{"formula": "orthorhombic perovskite BaTiO₃", "case": "+4.5% shear strain between [010] and [001]", "measured": "unstrained BaTiO3 (tetragonal, P4mm): smallest direct gap = 3.05 eV (single crystal, 298 K, from k^2 extrapolation, optical absorption edge)", "xc": "hybrid DFT (HSE06)", "remark": "doubtful: the cell may not be fully relaxed", "theoretical lowest direct bandgap [eV]": 3.875}